| compound | system | theory | remark | standard-state Gibbs free energy change (25 °C) [kJ mol⁻¹] |
|---|---|---|---|---|
| the aqueous conversion of [Ge(C2H4NO2)(OH)3(H2O)] (distorted octahedral, singlet, ligand bound by 1 amine N and 1 carboxyl O) to [Ge(C2H5NO2)(OH)4] (trigonal bipyramidal, singlet, ligand bound by 1 carboxyl O, protonated at amine N) | balanced by liquid water; ligand, in any protonation state: glycinate | LC-ωPBE-D3(BJ)/SMD//B3LYP-D4 with no outer waters | not checked against measurements | 3.9 |
| aqueous conversion of [Ge(H3SiO4)(OH)3] (tetrahedral, singlet, ligand bound by 1 O, protonated at O ×3) to [Ge(H3SiO4)(OH)3(H2O)] (trigonal bipyramidal, singlet, ligand bound by 1 O, protonated at O ×3) | balanced by liquid water; ligand, in any protonation state: silicate | PBE0-D3(BJ)/SMD//B3LYP-D4 with no outer waters | not checked against measurements | 23.1 |
| aqueous conversion of [Bi(NH3)(OH)(H2O)5]²⁺ (distorted pentagonal bipyramidal, singlet) to [Bi(NH3)(OH)(H2O)4]²⁺ (pentagonal pyramidal, singlet) | balanced with H2O(l) | r2SCAN-D4/SMD//B3LYP-D4 with no outer waters | not checked against measurements | -5.5 |
| aqueous conversion of [Al(C6H6O7)(H2O)3]⁺ (octahedral, singlet, ligand bound by 1 alcohol OH and 2 carboxyl O, protonated at carboxyl O and coordinated alcohol O) to [Al(C6H7O7)(OH)(H2O)4]⁺ (octahedral, singlet, ligand bound by 1 carboxyl O, protonated at alcohol O and carboxyl O ×2) | balanced by liquid water; ligand, in any protonation state: citrate | PBE0-D3(BJ)/SMD//B3LYP-D4 with no outer waters | not checked against measurements | 46.0 |
| aqueous conversion of [WO2(C2O4)(OH)2]²⁻ (distorted octahedral, singlet, ligand bound by 2 carboxyl O) to [WO3(C2O4)]²⁻ (trigonal bipyramidal, singlet, ligand bound by 2 carboxyl O) | balanced by liquid water; ligand, in any protonation state: oxalate | r2SCAN-D4/SMD//B3LYP-D4 with no outer waters | not checked against measurements | 13.1 |
| the aqueous conversion of [Ru(S2O3)(H2O)5]⁺ (octahedral, doublet, ligand bound by 1 S) to [Ru(S2O3)(H2O)4]⁺ (octahedral, doublet, ligand bound by 1 S and 1 sulfuryl O) | balanced by liquid water; ligand, in any protonation state: thiosulfate | LC-ωPBE-D3(BJ)/SMD//B3LYP-D4 with no outer waters | not checked against measurements | 4.2 |
| aqueous conversion of [Hf(C6H4O2)(OH)4]²⁻ (octahedral, singlet, ligand bound by 2 phenolic O) to [Hf(C6H4O2)(OH)4(H2O)]²⁻ (pentagonal bipyramidal, singlet, ligand bound by 2 phenolic O) | balanced by liquid water; ligand, in any protonation state: catecholate | LC-ωPBE-D3(BJ)/SMD//B3LYP-D4 with no outer waters | not checked against measurements | 36.9 |
| aqueous conversion of [InCl5(H2O)]²⁻ (octahedral, singlet) to [InCl5]²⁻ (trigonal bipyramidal, singlet) | balanced with H2O(l) | ωB97M-V/SMD//B3LYP-D4 with no outer waters | not checked against measurements | -6.1 |
| aqueous conversion of [Co(C2H2O2S)(H2O)4] (octahedral, quartet, ligand bound by 1 carboxyl O and 1 thiol S) to [Co(C2H2O2S)(H2O)2] (tetrahedral, quartet, ligand bound by 1 carboxyl O and 1 thiol S) | balanced by liquid water; ligand, in any protonation state: thioglycolate | LC-ωPBE-D3(BJ)/SMD//B3LYP-D4 with no outer waters | not checked against measurements | -8.4 |
| aqueous conversion of [Cd(OH)3(H2O)]⁻ (distorted tetrahedral, singlet) to [Cd(OH)3]⁻ (trigonal planar, singlet) | balanced with H2O(l) | LC-ωPBE-D3(BJ)/SMD//B3LYP-D4 with no outer waters | not checked against measurements | -1.0 |
| aqueous conversion of C4H4O4 (singlet, protonated at carboxyl O ×2) to C4H4O4 (singlet, closed by a hydrogen bond from an acidic OH to another of its oxygens, protonated at carboxyl O ×2) | ligand, in any protonation state: maleate | PBE0-D3(BJ)/SMD//B3LYP-D4 with no outer waters | not checked against measurements | -4.3 |
| aqueous conversion of [WO2(C6H5O7)(OH)]²⁻ (distorted octahedral, singlet, ligand bound by 1 alcohol O and 2 carboxyl O, protonated at carboxyl O) to [WO2(C6H5O7)(OH)(H2O)]²⁻ (octahedral, singlet, ligand bound by 1 alcohol O and 1 carboxyl O, protonated at carboxyl O) | balanced by liquid water; ligand, in any protonation state: citrate | r2SCAN-D4/SMD//B3LYP-D4 with no outer waters | not checked against measurements | 26.2 |
| aqueous conversion of [Zn(C3H4N2)2(H2O)4]²⁺ (octahedral, singlet, ligand bound by 2 ring N, protonated at ring N ×2) to [Zn(C3H4N2)2(H2O)3]²⁺ (trigonal bipyramidal, singlet, ligand bound by 2 ring N, protonated at ring N ×2) | balanced by liquid water; ligand, in any protonation state: pyrazole | LC-ωPBE-D3(BJ)/SMD//B3LYP-D4 with no outer waters | not checked against measurements | -3.3 |
| aqueous conversion of [Zr(NH2O)(OH)3(H2O)2] (distorted pentagonal bipyramidal, singlet, ligand bound by 1 O on N and 1 amine N) to [Zr(NH2O)(OH)3(H2O)] (trigonal prismatic, singlet, ligand bound by 1 O on N and 1 amine N) | balanced by liquid water; ligand, in any protonation state: hydroxylamine | PBE0-D3(BJ)/SMD//B3LYP-D4 with no outer waters | not checked against measurements | -10.6 |
| aqueous conversion of [Hf(H3SiO4)(OH)4(H2O)]⁻ (octahedral, singlet, ligand bound by 1 O, protonated at O ×3) to [Hf(H3SiO4)(OH)4]⁻ (trigonal bipyramidal, singlet, ligand bound by 1 O, protonated at O ×3) | balanced by liquid water; ligand, in any protonation state: silicate | r2SCAN-D4/SMD//B3LYP-D4 with no outer waters | not checked against measurements | 9.2 |
| aqueous conversion of [RuF(OH)(H2O)4]²⁺ (octahedral, triplet) to [RuF(OH)(H2O)4]²⁺ (octahedral, singlet) | - | r2SCAN-D4/SMD//B3LYP-D4 with no outer waters | not checked against measurements | 46.1 |
| aqueous conversion of [Ag(C3H4N2)(H2O)3]⁺ (roughly tetrahedral, singlet, ligand bound by 1 ring N, protonated at ring N) to [Ag(C3H4N2)(H2O)2]⁺ (T-shaped, singlet, ligand bound by 1 ring N, protonated at ring N) | balanced by liquid water; ligand, in any protonation state: pyrazole | PBE0-D3(BJ)/SMD//B3LYP-D4 with no outer waters | not checked against measurements | -10.3 |
| aqueous conversion of [Zr(C2H3O2)(OH)3(H2O)2] (distorted octahedral, singlet, ligand bound by 1 carboxyl O) to [Zr(C2H3O2)(OH)3(H2O)2] (pentagonal bipyramidal, singlet, ligand bound by 2 carboxyl O) | ligand, in any protonation state: acetate | r2SCAN-D4/SMD//B3LYP-D4 with no outer waters | not checked against measurements | 8.8 |
| aqueous conversion of [Hf(C2O4)(OH)3(H2O)]⁻ (distorted octahedral, singlet, ligand bound by 2 carboxyl O) to [Hf(C2O4)(OH)3]⁻ (trigonal bipyramidal, singlet, ligand bound by 2 carboxyl O) | balanced by liquid water; ligand, in any protonation state: oxalate | LC-ωPBE-D3(BJ)/SMD//B3LYP-D4 with no outer waters | not checked against measurements | 17.5 |
| aqueous conversion of [Fe(C2H4NO2)2(H2O)2]⁺ (octahedral, sextet, ligand bound by 2 amine N and 2 carboxyl O) to [Fe(C2H4NO2)(C2H5NO2)(OH)(H2O)3]⁺ (octahedral, sextet, ligand bound by 1 amine N and 1 carboxyl O, protonated at amine N) | balanced by liquid water; ligand, in any protonation state: glycinate | r2SCAN-D4/SMD//B3LYP-D4 with no outer waters | not checked against measurements | 18.7 |
| aqueous conversion of [WO2(C2HO4)(C2H2O4)(OH)(H2O)] (distorted octahedral, singlet, ligand bound by 2 carboxyl O, protonated at carboxyl O ×3) to [WO2(C2HO4)2(H2O)] (octahedral, singlet, ligand bound by 3 carboxyl O, protonated at carboxyl O ×2) | balanced by liquid water; ligand, in any protonation state: oxalate | ωB97M-V/SMD//B3LYP-D4 with no outer waters | not checked against measurements | -8.5 |
| aqueous conversion of [Pb(C6H4O2)(H2O)2] (distorted seesaw, singlet, ligand bound by 2 phenolic O) to [Pb(C6H4O2)(H2O)] (trigonal pyramidal, singlet, ligand bound by 2 phenolic O) | balanced by liquid water; ligand, in any protonation state: catecholate | r2SCAN-D4/SMD//B3LYP-D4 with no outer waters | not checked against measurements | -3.7 |
| aqueous conversion of [In(CHN4)(H2O)5]²⁺ (octahedral, singlet, ligand bound by 1 ring N) to [In(CH2N4)(OH)(H2O)4]²⁺ (octahedral, singlet, ligand bound by 1 ring N, protonated at ring N) | balanced by liquid water; ligand, in any protonation state: tetrazolate | PBE0-D3(BJ)/SMD//B3LYP-D4 with no outer waters | not checked against measurements | 7.4 |
| aqueous conversion of [Fe(C4H4O6)(H2O)3] (octahedral, quintet, ligand bound by 1 alcohol OH and 2 carboxyl O, protonated at alcohol O and coordinated alcohol O) to [Fe(C4H4O6)(H2O)4] (octahedral, quintet, ligand bound by 2 carboxyl O, protonated at alcohol O ×2) | balanced by liquid water; ligand, in any protonation state: L-tartrate | ωB97M-V/SMD//B3LYP-D4 with no outer waters | not checked against measurements | 9.3 |
| aqueous conversion of [HfF4(H2O)2] (octahedral, singlet) to [HfF4(H2O)3] (capped trigonal prismatic, singlet) | balanced with H2O(l) | r2SCAN-D4/SMD//B3LYP-D4 with no outer waters | not checked against measurements | 13.4 |
| aqueous conversion of [TaF(OH)5]⁻ (octahedral, singlet) to [TaOF(OH)3(H2O)]⁻ (octahedral, singlet) | balanced with H2O(l) | r2SCAN-D4/SMD//B3LYP-D4 with no outer waters | not checked against measurements | 3.2 |
| aqueous conversion of [Fe(C2H8N2)(H2O)4]²⁺ (octahedral, quintet, ligand bound by 2 amine N) to [Fe(C2H8N2)(H2O)5]²⁺ (octahedral, quintet, ligand bound by 1 amine N) | balanced by liquid water; ligand, in any protonation state: ethylenediamine | r2SCAN-D4/SMD//B3LYP-D4 with no outer waters | not checked against measurements | 30.5 |
| aqueous conversion of [B(C3H3O4)(OH)2(H2O)] (tetrahedral, singlet, ligand bound by 1 carboxyl O, protonated at carboxyl O) to [B(C3H2O4)(OH)] (trigonal planar, singlet, ligand bound by 2 carboxyl O) | balanced by liquid water; ligand, in any protonation state: malonate | r2SCAN-D4/SMD//B3LYP-D4 with no outer waters | not checked against measurements | -4.2 |
| the aqueous conversion of [Ce(C2O4)(H2O)6]²⁺ (square antiprismatic, singlet, ligand bound by 2 carboxyl O) to [Ce(C2HO4)(OH)(H2O)6]²⁺ (tricapped trigonal prismatic, singlet, ligand bound by 2 carboxyl O, protonated at carboxyl O) | balanced by liquid water; ligand, in any protonation state: oxalate | r2SCAN-D4/SMD//B3LYP-D4 with no outer waters | not checked against measurements | 25.1 |
| aqueous conversion of [Zn(NH2OH)2(H2O)4]²⁺ (octahedral, singlet, ligand bound by 1 O on N and 1 amine N, protonated at O on N and amine N) to [Zn(NH2OH)2(H2O)4]²⁺ (octahedral, singlet, ligand bound by 1 O on NH and 1 amine N, protonated at O on N and coordinated O on N) | ligand, in any protonation state: hydroxylamine | PBE0-D3(BJ)/SMD//B3LYP-D4 with no outer waters | not checked against measurements; a structure keeps a stray imaginary mode | 23.8 |
| aqueous conversion of [Ni(C2H4NO2)(OH)(H2O)3] (octahedral, triplet, ligand bound by 1 amine N and 1 carboxyl O) to [Ni(C2H4NO2)(OH)(H2O)4] (octahedral, triplet, ligand bound by 1 amine N) | balanced by liquid water; ligand, in any protonation state: glycinate | r2SCAN-D4/SMD//B3LYP-D4 with no outer waters | not checked against measurements | 26.6 |
| aqueous conversion of [GeCl(H2O)2]⁺ (trigonal pyramidal, singlet) to [GeCl(H2O)3]⁺ (seesaw, singlet) | balanced with H2O(l) | ωB97M-V/SMD//B3LYP-D4 with 12 explicit outer waters and a learned potential's vibrations | not checked against measurements; unsure by about 10 kJ/mol | 2.0 |